Within r2SCAN meta-GGA, the (20-21) surface plane of Lu3Pt5 intermetallic [P-62m] is found to have a γ_surf of 1.54 J m-2. Within r²SCAN+U, yttrium manganese iron oxide (Y2MnFeO6) [P2_1/c] is found to have a site magnetic moment (max.) of 3.89 μ_B, a saturation magnetic polarisation J_s of 0.00 T and an E(lowest non-FM order) − E(FM) of -80 meV per magnetic atom. Within r2SCAN meta-GGA, the (110) surface plane of W7Mo24Zn intermetallic [Fm-3m] is found to have a γ_surf of 3.05 J m-2. Within r²SCAN+rVV10, scandium carbide (Sc4C3) [I-43d] is found to have a net magnetic moment μ of 0.00 μB per atom. Na4UMo4O16 [I41/a] was studied in r2SCAN meta-GGA, where its theoretical density equals 4.27 g/cm³, its signed distance to the hull of all other phases (positive above) equals -7 meV per atom and its crystal binding energy relative to isolated atoms equals 5.51 eV/atom. Within r²SCAN+rVV10, Sc2OsAl [P4/mmm] is found to have a B_0 of 120 GPa. The (010) surface plane of ordered Mg0.5Zn0.5S [Pmn2_1] was studied in r²SCAN+rVV10 (remark: about 0.4 eV less on a face of like energy), where its CBM depth below vacuum (semi-local functional) equals 3.57 eV and its IE (semilocal DFT) equals 6.84 eV. Within r2SCAN meta-GGA, the (-111) surface of Ca3Al2O6 [P1] is found to have a γ_surf of 0.88 J m-2. NaErP2S6 [P-1] was studied in r²SCAN+rVV10, where its cell volume per atom equals 21.8 Å3/atom. The (114) surface plane of LiCu7P8N16 [I-4] was studied in r2SCAN meta-GGA (remark: may be polar), where its γ_surf equals 1.74 J m-2. Within r2SCAN meta-GGA, thallium scandium nitride (TlSc3N2) [P6_3/mmc] is found to have a lowest E_f (antisite pair) of 4.91 eV. Within r2SCAN meta-GGA, interstitial O in Ti3Ni7 [C2/m] is found to have an O–host binding energy for a single guest atom of 2.69 eV, a partial atomic volume of a single added O atom of 8.1 Å³ and a ΔM_tot of the cell on adding one O atom of 0.00 μ_B. The (0001) surface of HfNi6Si4 [R-3m] (no spin) was studied in DFT (PBEsol), where its vacuum work function equals 5.17 eV. FePd6Au intermetallic [P4/mmm] was studied in r2SCAN meta-GGA, where its G-modulus equals 56 GPa and its Young's modulus (Y) equals 152 GPa. Within the study of doping limits (r²SCAN, against HSE06's band edges), zinc titanium niobium oxide (ZnTiNb2O8) [P2] is found to have a p-type doping limit relative to the valence band maximum of 2.39 eV. Within r2SCAN meta-GGA, Hf3ZrN3 [I-43m] is found to have a calculated band-gap energy of 0.00 eV.